DFT results

## bare AlN(101̄0) surface, F atom (bonded to C; F-C 1.34 Å; one of 6 alike) of intact adsorbed octafluorocyclobutane, coverage 1.08 per nm²
r²SCAN+rVV10 results
z coordinate relative to the highest non-hydrogen atom of the slab without adsorbate: 5.3 Å

## bare Pd(111), O atom (in C5O5W; bonded to C; O-C 1.14 Å) of reacted W(CO)6 (split into C5O5W (on Pd) and CO (on Pd)), coverage 0.95 per nm²
r²SCAN+rVV10 results
remark: other products may be lower
z coordinate relative to the highest non-hydrogen atom of the slab without adsorbate: 5.2 Å

## Cu(111) (clean surface), O atom (in C4CoO4; bonded to C; O-C 1.16 Å; one of 6 alike) of reacted Co2(CO)8 (split into 2 × C4CoO4 (on Cu)), coverage 1.14 per nm²
r²SCAN+rVV10 results
remark: other products may be lower
z coordinate relative to the highest non-hydrogen atom of the slab without adsorbate: 2.6 Å

## clean (001) face of TiSi₂ in the C54 structure, C atom (in C6O5W; bonded to O and W; C-O 1.15 Å, C-W 2.00 Å; one of 2 alike) of reacted W(CO)6 (split into C6O5W (on Si and Ti) and O (on Si and Ti)), coverage 0.64 per nm²
r²SCAN+rVV10 results
remark: the thin slab distorts; the surface is metastable, as it has a lower form; other products may be lower
z coordinate relative to the highest non-hydrogen atom of the slab without adsorbate: 4.9 Å

## H/Ru(0001) (1 ML, fcc hollow), Si atom (in C8H23N2Si; bonded to 2 H and 2 N, and to 2 Ru of the surface) of reacted SiH2(NEt2)2 (turned into C8H23N2Si (with H from the slab, on Ru)), coverage 0.63 per nm²
r²SCAN+rVV10 results
remark: other products may be lower
z coordinate relative to the highest non-hydrogen atom of the slab without adsorbate: 2.2 Å

## OH-terminated m-HfO₂(001) (7.6 bridging OH nm⁻²), F atom (in C4HF6; bonded to C; F-C 1.36 Å; one of 3 alike) of reacted hexafluorobutadiene (turned into C4HF6 (with H from the slab, on Hf and O)), coverage 0.95 per nm²
r²SCAN+rVV10 results
remark: other products may be lower
z coordinate relative to the highest non-hydrogen atom of the slab without adsorbate: 1.9 Å

## amorphous Al₂O₃ with 7.2 OH groups/nm², O atom (bonded to C and Hf; O-C 1.41 Å, O-Hf 1.99 Å; one of 2 alike) of intact adsorbed Hf(OiPr)4, coverage 0.45 per nm²
r²SCAN+rVV10 results
remark: one small patch, and a learned potential made the glass; the surface is metastable, as it has a lower form
z coordinate relative to the highest non-hydrogen atom of the slab without adsorbate: 1.3 Å